First-principles data

Task: estimate the PW91 result for SiGeC14 in Imm2 (remark: doubtful: it includes the strain energy of another functional's geometry).
Answer: energy of mixing ΔE_mix (reference states: SiC7 and GeC7, both in space group Amm2) 2.006 meV per atom